First-principles data

hybrid DFT (HSE06) run on Ga2CaAs2 (R-3m, no. 166) finished: enthalpy of formation = -0.7 eV atom⁻¹
a learned potential, quasi-harmonic to first order, on a structure that the potential relaxed and DFT didn't run on Mo3Cs2Sb3 (P-6m2, no. 187) finished: orientationally averaged coefficient of linear thermal expansion α at 300 K from a machine-learned interatomic potential = 16.5 ppm/°C, Grüneisen parameter γ at 300 K (MLIP) = 1.21, thermal pressure coefficient αK_T at 300 K (MLIP) = 1.53 MPa/K, lattice thermal expansion coefficient (1/a)(da/dT) at 300 K with an ML potential = 18.4 ppm/°C, αb (300 K, MLIP) = 18.4 ppm/°C, thermal expansion coefficient along the c axis at 300 K from a machine-learned potential = 12.7 ppm/°C
hybrid DFT (HSE06) run on TmAg2SbS4 (C2) (remark: 4f levels left out) finished: calculated minimum vertical gap between the valence and conduction bands = 1.96 eV
r2SCAN+rVV10 run on GaSnO4B (Pmc21, no. 26) finished: net magnetic moment μ = 0.0 μB/atom
DFT (r2SCAN) run on Rh2LaCaP2 (Imm2, no. 44) finished: net magnetic moment μ = 0.0 μB/atom
hybrid DFT (HSE06) run on CsSb3Te2 (Cm, no. 8) finished: calculated minimum vertical gap between the valence and conduction bands = 1.02 eV
DFT (r2SCAN) run on SnYbGe (Cmcm, no. 63) finished: enthalpy of formation = -0.5 eV atom⁻¹
r2SCAN+D4 run on rhodium oxyhydroxide (RhO(OH)) (R3m, no. 160) finished: enthalpy of formation = -1.0 eV atom⁻¹
DFT (r2SCAN) run on Al3GaO6 (Pna21, no. 33) finished: volumetric mass density = 4.41 g/cc, decomposition energy (negative if stable) = 23 meV/atom, cohesive energy Ec = 6.05 eV atom⁻¹
r2SCAN+rVV10 run on BaMg2Ge2 (I4/mmm) finished: volumetric mass density = 4.50 g/cc, decomposition energy (negative if stable) = -14 meV/atom, cohesive energy Ec = 3.37 eV atom⁻¹, N(EF) = 0.18 per eV per atom
DFT (r2SCAN) run on NaPH2S4 (Fdd2, no. 43) finished: ion-clamped dielectric constant (r²SCAN) = 3.98
DFT-PBEsol run on ReLaSi (P4/nmm, no. 129) finished: net magnetic moment μ = 0.0 μB/atom